DFT results

r2SCAN+rVV10 with HSE06 band edges run on R-3m Ba2NF(0001) on F-43m InP(111)A, fit 4 finished: band offset VBM(Ba2NF) − VBM(InP) = 0.502 eV, band offset CBM(Ba2NF) − CBM(InP) = 0.959 eV
r2SCAN+rVV10 with HSE06 band edges run on tetragonal GeO2(110) on a CsS(011) substrate finished: band offset VBM(GeO2) − VBM(CsS) = -3.51 eV, band offset CBM(GeO2) − CBM(CsS) = -2.46 eV
r2SCAN+rVV10 with HSE06 band edges run on I-4 InPS4(100) on F-43m InAs(100) finished: band offset VBM(InPS4) − VBM(InAs) = -1.33 eV, band offset CBM(InPS4) − CBM(InAs) = 1.85 eV
r2SCAN+rVV10 with HSE06 band edges run on P-3m1 HfSe2(0001) on R-3m BaTiF6(11-20) finished: band offset VBM(HfSe2) − VBM(BaTiF6) = 4.90 eV, band offset CBM(HfSe2) − CBM(BaTiF6) = -0.743 eV
r2SCAN+rVV10 with HSE06 band edges run on PbTe(100) on a NaHF2(01-12) substrate finished: band offset VBM(PbTe) − VBM(NaHF2) = 5.13 eV, band offset CBM(PbTe) − CBM(NaHF2) = -3.89 eV
r2SCAN+rVV10 with HSE06 band edges run on cubic CdSe(110) on a Zn2SnO4(010) [spinel (110)] substrate finished: band offset VBM(CdSe) − VBM(Zn2SnO4) = 1.18 eV, band offset CBM(CdSe) − CBM(Zn2SnO4) = -0.242 eV
r2SCAN+rVV10 with HSE06 band edges run on ScAuSn(100) on a BaSnO3(100) substrate finished: band offset VBM(ScAuSn) − VBM(BaSnO3) = 3.46 eV, band offset CBM(ScAuSn) − CBM(BaSnO3) = 1.03 eV
r2SCAN+rVV10 with HSE06 band edges run on Bi4O7(010) on an AgScSe2(0001) substrate finished: band offset VBM(Bi4O7) − VBM(AgScSe2) = -1.36 eV, band offset CBM(Bi4O7) − CBM(AgScSe2) = -0.622 eV